Simulation summary

- TiRuBi2O8 (No. 38): DFT-LDA (remark: doubtful: it includes the strain energy of another functional's geometry) mixing enthalpy with respect to Cmcm RuBiO4 and Cmcm TiBiO4 -47.10 meV atom⁻¹